First-principles data

| formula | space group | system | method | remark | work function [eV] |
|---|---|---|---|---|---|
| SrNi4Sn2 (101) | I4/mcm | 13.7 Å film | GGA-PBEsol | - | 3.75 |
| Hf2Sn2PtSe10 | - | As substituting for Se (As_{Se}) (site 3 of 10) in a sheet, 5% As | vdW-DF-C09 | - | 5.77 |
| ScAgTe2O8 (100) | Cmmm | 10.1 Å film | revTPSS | - | 6.74 |
| LaAuZn2Ge (100) | I4mm | 6.3 Å film | r2SCAN+SOC | doubtful: the cell's symmetry or starting geometry may have kept it from a lower structure | 3.87 |
| HfTiMnRh | - | (110)-cut slab, about 9 Å thick | r²SCAN | doubtful | 4.16 |
| Zr5Ga3 | - | (101)-cut slab, about 7 Å thick, with In for the outermost Ga | N12 | - | 3.52 |
| Pt2NiCuAl6 (010) | Cm | 8.3 Å film | GGA-PBEsol | - | 4.74 |
| PtPdZn4 (110) | C2/m | 13.4 Å film | HSE | - | 4.14 |
| ScRuIn | I4mm | (110) surface, 4.7 Å film | vdW-DF3-opt1 | - | 4.25 |
| Cu2PSe4 (101) | I-42m | 9.7 Å film | GGA-PBEsol | - | 5.29 |
| Nb5S4 | I4/m | (101) surface, 12.5 Å film | r2SCAN+SOC | - | 3.67 |
| Nb2B3 | Cmcm | (001) surface, 4.7 Å film | optPBE-vdW | - | 4.61 |
| Ba6PdAg5 | Cmmm | (100) surface, 8.4 Å film | HSE | - | 2.34 |
| Au2AgZn | - | (110)-cut slab, about 10 Å thick, with Cd for the outermost Ag | HSE | - | 4.38 |
| In2GeSTe2 (110) | I4mm | 5.9 Å film | DFT-LDA | - | 4.33 |
| BaAg2GaGe (100) | P4/nmm | 9.1 Å film | r²SCAN | - | 3.55 |
| Ca6Pt5Ag | - | (010) film, about 7 Å thick ({110} on the underlying cubic axes), with Mg for the outermost Ca | HSE | doubtful | 4.23 |
| Zr4PtCu | - | (100)-cut slab, about 10 Å thick, with Nb for the outermost Zr | GGA-PBEsol | - | 4.07 |
| HfTi2C3 (100) | I4/mmm | 9.4 Å film | GGA-PBEsol | - | 3.76 |
| HfB12 (001) | Fm-3m | 3.7 Å film | HSE | doubtful | 6.12 |
| Co2WSi2 (100) | I4/mmm | 7.0 Å film | HSE12s | - | 5.05 |
| FeAlGe (001) | P4/nmm | 16.4 Å film | AM05 | - | 3.75 |
| RhCo2Pt (100) | I-4m2 | 3.7 Å film | HISS | - | 4.52 |
| Ca2PtAu (100) | P21/m | 10.8 Å film | r²SCAN | - | 2.51 |
| Sc6Zn5Sn (010) | Cmmm | 21.3 Å film | DFT-LDA | - | 3.87 |
| Ta5Fe (101) | P4/mmm | 12.1 Å film | r²SCAN | - | 3.70 |
| Sc3Hf4Zr4 (110) | Immm | 7.7 Å film | TASK | - | 3.99 |
| CoPtNi3 (11-20) | R3m | 6.4 Å film | HSEsol | - | 4.53 |
| V5Ir (100) | Cmmm | 4.3 Å film | r²SCAN | - | 4.65 |
| MoCo3Al2 (101) | P4/mmm | 5.2 Å film | BLYP | - | 3.48 |
| Sc3PtZn3Si2 (10-10) | P-62m | 22.5 Å film | r2SCAN+SOC | - | 3.35 |
| MnNi5 | Cmmm | (100) surface, 3.5 Å film | vdW-DF-cx | - | 4.47 |